Computed values

hybrid DFT (HSE06) run on interstitial O in amorphous In-Zn oxide (In:Zn = 1:3), mean over sites (remark: a learned potential made the glass; not checked against measurements, and a related check on crystals missed) finished: (0/2-) transition level above the valence band = 1.51 eV
dielectric-dependent range-separated hybrid r²SCAN run on extra S atom at an in-layer interstitial site of free-standing ML 2H-MoS2 at 2% tensile biaxial strain (remark: the same atoms are lower as another defect; a charge is only barely stable; such values missed their lab check) finished: (2+/+) double donor level above the valence band = 0.05 eV, (2+/+) double donor level below the conduction band = 2.19 eV, charge-state transition energy E(+2/+1) on the absolute vacuum scale = -6.46 eV